We ran PBE on a two-dimensional (2D) nanosheet of TiSnS$_4$ and found that its ΔE$_f$ is -0.8 eV atom⁻¹. When a two-dimensional (2D) nanosheet of ordered WS$_{1.5}$Te$_{0.5}$ [#26] (2 layers thick) is calculated with HSE03, the calculated minimum vertical band gap is 1.120 eV. When NaTaSO$_2$ [#123] is calculated with LDA (remark: doubtful: the cell and its end members may not have kept one structure), the mixing energy relative to NaTaO$_3$ and NaTaS$_3$ in the Pm$\bar{3}$m structure is -9.905 meV/atom. We ran PBEsol on Au$_3$In$_3$Sb$_2$ [#25] and found that its DOS near E$_F$ (about ±0.4 eV) is 0.404 states/eV per atom.